crystal & symmetry & method & remark & heat of formation [eV atom⁻¹] \\
\hline
Al$_4$NAs$_2$P & R3m & AM05 & doubtful: it includes the strain energy of another functional's geometry & -0.37 \\